Calculated properties

[PET-OMat-S (machine-learned potential)] dolomite CaMgC2O6 in R-3, -2% biaxial strain in the (0001) plane: strain energy = 5.627 meV/atom, average of the two in-plane principal stresses (tension taken as positive) = -4.107 GPa
[PET-OMat-S (machine-learned potential)] Ni3Si (nickel silicide) in Pm-3m, ε_[110] = -2.4%, uniaxial: strain energy = 6.227 meV/atom, applied uniaxial stress (σ > 0 for tension) = -7.985 GPa
[PBE+D3(BJ)] zincblende BN, biaxially strained by +1% in the (001) plane, cell otherwise fixed: strain energy = 3.280 meV/atom, average of the two in-plane principal stresses (tension taken as positive) = 9.332 GPa
[PET-OMat-S (machine-learned potential)] Ge2SiC in P-4m2, (001) in-plane biaxial strain of -3%: strain energy = 16.73 meV/atom, average of the two in-plane principal stresses (tension taken as positive) = -5.374 GPa
[PET-OMAD-S (machine-learned potential)] rutile-type OsO2, (001) in-plane biaxial strain of +2%: strain energy = 10.15 meV/atom, average of the two in-plane principal stresses (tension taken as positive) = 7.252 GPa
[PET-OMAD-S (machine-learned potential)] AlBNAs in R3m, (10-10) in-plane biaxial strain of +1.6%: strain energy = 6.450 meV/atom, average of the two in-plane principal stresses (tension taken as positive) = 5.107 GPa
[CHGNet 0.3.0 (machine-learned potential)] AuIn2 in Fm-3m, -2% biaxial strain in the (001) plane: strain energy = 1.341 meV/atom, average of the two in-plane principal stresses (tension taken as positive) = -0.339 GPa
[PET-OMAD-S (machine-learned potential)] fcc Al, +2% axial strain along [001] at fixed cross-section: strain energy = 2.366 meV/atom, applied uniaxial stress (σ > 0 for tension) = 2.276 GPa
[DFT (PBEsol)] half-Heusler HfNiSn in F-43m, (001) in-plane biaxial strain of +3.6%: strain energy = 39.95 meV/atom, average of the two in-plane principal stresses (tension taken as positive) = 9.197 GPa
[DFT (r2SCAN)] β-cristobalite SiO2 in I-42d, -3% biaxial strain in the (110) plane: strain energy = 8.646 meV/atom, average of the two in-plane principal stresses (tension taken as positive) = -2.783 GPa
[GFN1-xTB (tight binding)] zincblende GaP in F-43m, biaxially strained by +1% in the (001) plane, cell otherwise fixed: strain energy = 2.141 meV/atom, average of the two in-plane principal stresses (tension taken as positive) = 1.519 GPa
[PET-OMat-S (machine-learned potential)] 3R-CuAlO2, biaxially strained by -3% in the (0001) plane, cell otherwise fixed: strain energy = 22.78 meV/atom, average of the two in-plane principal stresses (tension taken as positive) = -12.67 GPa
[PET-OMat-S (machine-learned potential)] cubic ZnSe, ε_[001] = -2%, uniaxial: strain energy = 1.348 meV/atom, applied uniaxial stress (σ > 0 for tension) = -0.896 GPa
[DFT (PBE)] T2-MgAl2C2 in P-3m1, ε_[11-20] = +2%, uniaxial: strain energy = 3.314 meV/atom, applied uniaxial stress (σ > 0 for tension) = 4.603 GPa
[PET-OMAD-S (machine-learned potential)] C15 Laves phase TaV2, (001) in-plane biaxial strain of +2%: strain energy = 7.691 meV/atom, average of the two in-plane principal stresses (tension taken as positive) = 4.104 GPa
[rev-vdW-DF2] B1 BaSe, ε_[111] = -1%, uniaxial: strain energy = 0.490 meV/atom, applied uniaxial stress (σ > 0 for tension) = -0.418 GPa
[DFT-LDA] ordered Si0.5Sn0.5 in P-6m2, biaxially strained by -2.4% in the (0001) plane, cell otherwise fixed: strain energy = 16.63 meV/atom, average of the two in-plane principal stresses (tension taken as positive) = -4.453 GPa
[PET-OMat-S (machine-learned potential)] wurtzite CdSe in P63mc, biaxially strained by -3% in the (0001) plane, cell otherwise fixed: strain energy = 18.63 meV/atom, average of the two in-plane principal stresses (tension taken as positive) = -3.519 GPa
[PET-MAD-S 1.6+D3(BJ) (machine-learned potential)] NaInSe2 (sodium indium selenide) in R-3m, (0001) in-plane biaxial strain of +1.2%: strain energy = 2.296 meV/atom, average of the two in-plane principal stresses (tension taken as positive) = 1.286 GPa
[Tersoff (force field)] zinc-blende GaAs in F-43m, -1.5% uniaxial strain along [001]: strain energy = 1.520 meV/atom, applied uniaxial stress (σ > 0 for tension) = -1.421 GPa
[DFT (PBE)] zincblende ZnO, (001) in-plane biaxial strain of -0.75%: strain energy = 0.472 meV/atom, average of the two in-plane principal stresses (tension taken as positive) = -0.872 GPa
[MACE-MPA-0 (machine-learned potential)] hexagonal close-packed Lu, (0001) in-plane biaxial strain of +1%: strain energy = 1.537 meV/atom, average of the two in-plane principal stresses (tension taken as positive) = 0.822 GPa
[PET-OMat-S (machine-learned potential)] alpha-Hf, [0001], [11-20] shear strain component = +3%: strain energy = 3.130 meV/atom, τ = 1.518 GPa
[MACE-MPA-0 (machine-learned potential)] fluorite-type HgF2, ε_[111] = -0.8%, uniaxial: strain energy = 0.049 meV/atom, applied uniaxial stress (σ > 0 for tension) = -0.127 GPa
[DFT (PBE)] antifluorite Na2Te, -3% axial strain along [001] at fixed cross-section: strain energy = 3.959 meV/atom, applied uniaxial stress (σ > 0 for tension) = -1.053 GPa
[SevenNet-l3i5+D3(BJ) (machine-learned potential)] tetragonal PbTiO3 in P4mm, +2% biaxial strain in the (001) plane, other dimensions held: strain energy = 10.06 meV/atom, average of the two in-plane principal stresses (tension taken as positive) = 5.910 GPa
[DFT (PBEsol)] Na3OCl in Pm-3m, (001) in-plane biaxial strain of +1.5%: strain energy = 1.952 meV/atom, average of the two in-plane principal stresses (tension taken as positive) = 1.188 GPa
[optB86b-vdW] Be2C in Fm-3m, -0.8% uniaxial strain along [111]: strain energy = 0.636 meV/atom, applied uniaxial stress (σ > 0 for tension) = -3.743 GPa
[PET-OMAD-S (machine-learned potential)] B3 AlP, ε_[001] = -2%, uniaxial: strain energy = 1.877 meV/atom, applied uniaxial stress (σ > 0 for tension) = -1.457 GPa
[PBEsol+D3(BJ)] KF in Fm-3m, +2% biaxial strain in the (001) plane, other dimensions held: strain energy = 4.365 meV/atom, average of the two in-plane principal stresses (tension taken as positive) = 1.850 GPa
[PET-MAD-S 1.6 (machine-learned potential)] ordered AlP0.5As0.5 in P-4m2, (001) in-plane biaxial strain of +4.5%: strain energy = 29.20 meV/atom, average of the two in-plane principal stresses (tension taken as positive) = 4.697 GPa
[MEAM (force field)] wurtzite AlN in P63mc, +1% uniaxial strain along [11-20]: strain energy = 0.557 meV/atom, applied uniaxial stress (σ > 0 for tension) = 1.503 GPa